First-principles data

Ta2Ti (space group P63/mmc) by EAM (force field) (remark: doubtful: the cell and its end members may not have kept one structure) → ΔE_mix vs. P6/mmm Ti and P6/mmm Ta 112.2 meV per atom